DFT results

- a layer of atomic F on the Mo(100) surface, 10.1 F atoms/nm²: rev-vdW-DF2 (remark: this method missed its lab check on pure metals) per-F average adsorption energy relative to gaseous HF minus one-half gaseous H2, negative if exothermic -1.64 eV